Simulation summary

α-Al2O3, calcium-for-aluminum substitution neighboring a chlorine-for-oxygen substitution, charge +1, spin 1/2, about C1 symmetry, nucleus: Cl with 3 Al at 2.13 to 2.24 Å and 1 Ca at 2.51 Å, part of the defect, 6.03 Å from the atom with the most spin; HSE06 (remark: the isotropic part lacks core polarization; in a test radical the isotropic part was over 25% off the all-electron value); ³⁵Cl A-tensor eigenvalue with the smallest absolute value: -0.01 MHz; ³⁵Cl HFC tensor principal component (intermediate in magnitude): -0.04 MHz; ³⁵Cl HFC tensor principal component (largest in magnitude): 1.57 MHz